First-principles data

When NiVLaP₂ (I4̄m2) is calculated with r2SCAN, the μ_La is 0.17 Bohr magnetons, the μ_V is 1.41 Bohr magnetons, the μ_Ni is -0.04 Bohr magnetons and the μ_P is -0.05 Bohr magnetons. We ran r2SCAN on SnRuCa₄ (C2/c) and found that its μ_Ru is 0.81 Bohr magnetons and its μ_Sn is -0.04 Bohr magnetons.